[WC] PdZrTe₄ [C2/m] (remark: doubtful: it includes the strain energy of another functional's geometry): energy of mixing from PdTe2 and ZrTe2 in the P-3m1 structure = 104.4 meV/atom